* Hf<sub>3</sub>SiO<sub>8</sub> in Immm, orthorhombic, (100)-plane biaxial strain: -1.5%: PET-OMat-S (machine-learned potential) strain-induced change in total energy 6.214 meV per atom, mean biaxial stress (tension positive) -5.889 GPa
* ordered Zn<sub>0.25</sub>Cd<sub>0.75</sub>Se in I-42m, tetragonal, uniaxially strained by -2.4% along [110]: LDA strain-induced change in total energy 1.539 meV per atom, longitudinal stress in uniaxial tension (+) or compression (−) -0.941 GPa